First-principles data

Formula & System & Method & Remark & Result \\
\hline
M-phase (P21/c) ZrO$_2$ (110) film with 8 layers of metal ions and vacuum on both sides & HF uptake: 3 per 39 Å² per face & one-shot HSE06 on r²SCAN+rVV10 orbitals and geometries & not checked against measurements; sensitive to the arrangement of H; the k-mesh can miss a band edge & mean electron affinity χ of the two faces, referenced to the bulk conduction band minimum 3.43 eV \\
freestanding Hf$_{0.5}$Zr$_{0.5}$O$_2$ membrane with (111) faces and 6 cation layers, derived from the polar oIII polymorph (Pca2_1) & polar axis along c, alternating Hf and Zr planes, clean surfaces & one-shot HSE06 on r²SCAN+rVV10 orbitals and geometries & not checked against measurements; the k-mesh can miss a band edge & χ (bulk CBM, P⁺ surface) 1.12 eV; electron affinity from the bulk CBM at the negative polar surface 3.43 eV \\
M-phase (P21/c) HfO$_2$ (110) film with 8 layers of metal ions and vacuum on both sides & H$_2$O uptake: 1 per 38 Å² per face & r²SCAN+rVV10 & not checked against measurements; sensitive to the arrangement of H; the k-mesh can miss a band edge & mean electron affinity χ of the two faces, referenced to the bulk conduction band minimum 2.37 eV \\